Calculated properties

When RbLiSe (space group P4/nmm, No. 129) is calculated with a fit to the RPA's screening (on r2SCAN's bands), the inverse range of the screening is 1.16 Å⁻¹.